{"compound": "F-substituted SrO-terminated tetragonal SrTiO3(001), initially bare, with 0.8 O per nm² each swapped for 2 F", "system": "removal of one surface atom as SrF2(g), 1.21 nm² surface cell", "method": "r2SCAN+rVV10", "remark": "not checked against measurements; an upper bound", "E_removal (easiest site found, any ligands from the surface) [eV]": 5.83}
{"compound": "fluorinated anatase-phase TiO2(101) with 5.2 and 5.2 nm⁻² of terminal and bridging F respectively, after replacing 1.7 nm⁻² O by 2 F each", "system": "removal of one surface atom as TiF4(g), 1.16 nm² surface cell", "method": "rev-vdW-DF2//r2SCAN+rVV10", "remark": "not checked against measurements; a rebuilt layer, which a real surface needn't reach; an upper bound", "E_removal (easiest site found, any ligands from the surface) [eV]": 1.06}
{"compound": "initially bare diamond(100), with symmetric dimers (2×1), after adsorbing 4.0 Cl per nm²", "system": "removal of one surface atom as CCl2(g), 1.01 nm² cell", "method": "r2SCAN+rVV10", "remark": "not checked against measurements; an upper bound; r2SCAN+rVV10's magnetism here may be an artefact", "E_removal (easiest site found, any ligands from the surface) [eV]": 9.12}
{"compound": "Br-adsorbed Pd(111) (θ = 7.6 Br/nm², initially adsorbate-free surface)", "system": "removal of one surface atom as Pd(g), 0.79 nm² surface cell", "method": "RPBE//r2SCAN+rVV10", "remark": "not checked against measurements; a rebuilt layer, which a real surface needn't reach; an upper bound; its electronic state is in doubt; r2SCAN+rVV10's magnetism here may be an artefact", "E_removal (easiest site found, any ligands from the surface) [eV]": 3.15}
{"compound": "O-adsorbed Ag(100) (θ = 3.0 O/nm², initially adsorbate-free surface)", "system": "removal of one surface atom as Ag(g), 1.33 nm² surface cell", "method": "rev-vdW-DF2//r2SCAN+rVV10", "remark": "not checked against measurements; an upper bound", "E_removal (easiest site found, any ligands from the surface) [eV]": 3.24}
{"compound": "initially bare ZrN(100) after substitution of 2.4 N per nm², each by 3 F", "system": "removal of one surface atom as NF3(g), 0.84 nm² surface cell", "method": "r2SCAN+rVV10", "remark": "not checked against measurements; an upper bound", "E_removal (easiest site found, any ligands from the surface) [eV]": 17.74}
{"compound": "O-adsorbed Ir(111) (θ = 23.6 O/nm², initially adsorbate-free surface)", "system": "removal of one surface atom as Ir(g), 0.76 nm² surface cell", "method": "rev-vdW-DF2//r2SCAN+rVV10", "remark": "not checked against measurements; a rebuilt layer, which a real surface needn't reach; an upper bound; r2SCAN+rVV10's magnetism here may be an artefact", "E_removal (easiest site found, any ligands from the surface) [eV]": 7.91}
{"compound": "GaN(0001) with 1.9 × 10¹⁴ HF/cm² adsorbed on an initial termination of 75% Ga–NH2 and 25% Ga–NH3", "system": "removal of one surface atom as NH3(g), 1.05 nm² surface cell", "method": "HSE06//r2SCAN+rVV10", "remark": "not checked against measurements; an upper bound; the polar slab has an unscreened field", "E_removal (easiest site found, any ligands from the surface) [eV]": 0.15}
{"compound": "Ge(100)-(2×1):H (one H on each dimer atom) after adsorbing 0.8 HF per nm²", "system": "removal of one surface atom as GeH2(g), 1.28 nm² surface cell", "method": "rev-vdW-DF2//r2SCAN+rVV10", "remark": "not checked against measurements; a rebuilt layer, which a real surface needn't reach; an upper bound", "E_removal (easiest site found, any ligands from the surface) [eV]": 3.25}
{"compound": "monolayer H-terminated Si(110) (one H per top Si atom) after uptake of a further 9.6 H atoms per nm²", "system": "removal of one surface atom as SiH4(g), 1.25 nm² surface cell", "method": "rev-vdW-DF2//r2SCAN+rVV10", "remark": "not checked against measurements; a rebuilt layer, which a real surface needn't reach; an upper bound", "E_removal (easiest site found, any ligands from the surface) [eV]": 1.22}
{"compound": "reconstructed hydroxylated hexagonal La2O3(0001) with OH groups after adsorption of 5.0 HCl/nm²", "system": "removal of one surface atom as LaCl3(g), 1.20 nm² surface cell", "method": "HSE06//r2SCAN+rVV10", "remark": "not checked against measurements; a rebuilt layer, which a real surface needn't reach; an upper bound", "E_removal (easiest site found, any ligands from the surface) [eV]": 5.12}
{"compound": "Si0.5Ge0.5(100) with the buckled-dimer p(2×2) reconstruction, originally bare, with an adsorbed O density of 19.6 atoms nm⁻²", "system": "removal of one surface atom as GeO(g), 1.23 nm² surface cell", "method": "r2SCAN+rVV10", "remark": "not checked against measurements; a rebuilt layer, which a real surface needn't reach; an upper bound; one random arrangement of the alloy", "E_removal (easiest site found, any ligands from the surface) [eV]": 3.88}